Calculated properties

With transition-state theory on rev-vdW-DF2//r2SCAN+rVV10, we obtain for the reaction O-H* + HfCp(OMe)3 → O-Hf(OMe)3* + CpH (HfCp(OMe)3 = (cyclopentadienyl)trimethoxohafnium) on methylated amorphous SiO2 (a model of SiOCH), with 2.8 Si-CH3 and 1.4 OH per nm² (1.45 nm² cell, gas at 10 Pa) (remark: this method missed its lab check on sticking probabilities; one patch of a glass that a learned potential made; the slab may have a lower form; with estimated vibrations) a log10 of net reaction events per site per second at 150 °C, disregarding competing reactions of -4.1, a log10 of net reaction events per site per second at 250 °C, disregarding competing reactions of -4.2, a log10 of net reaction events per site per second at 350 °C, disregarding competing reactions of -4.3 and a log10 of net reaction events per site per second at 450 °C, disregarding competing reactions of -4.3.